Calculated properties

crystal & system & functional & remark & ground-state QTAIM charge of C [e] & final-state Bader charge of C, including the core-hole charge [e] & number of electrons gained by the adsorbate on core-hole formation from Bader analysis, which overestimates the charge transfer & CLS_max − CLS_min for C 1s over like atoms (initial state) [eV] \\
\hline
clean Ru(0001) surface & C atom (bonded to O and W, and to 3 Ru of the surface; one of 2 alike) of intact adsorbed W(CO)6, surface coverage 0.99 nm⁻² & r²SCAN on r²SCAN+rVV10 geometries & at best metastable, as a reacted form is lower & 0.35 & -0.33 & 1.13 & 0.18 \\
OH-terminated amorphous SiO2 (4.1 OH nm⁻²) & C atom (in a molecule with no bond to the surface; bonded to 2 H and 2 C; one of 2 alike) of intact adsorbed BuOH, surface coverage 0.69 nm⁻² & r²SCAN on r²SCAN+rVV10 geometries & one small patch, and a learned potential made the glass; the surface is metastable, as it has a lower form & 0.11 & -1.05 & 0.06 & 0.34 \\